| compound | space group | method | calculated band gap [eV] |
|---|---|---|---|
| rhombohedral TaAlW5Mo | R3m | r²SCAN | 0.00 |
| rhombohedral ordered In1.5Ga0.5O3 | R32 | GGA-PBE | 1.06 |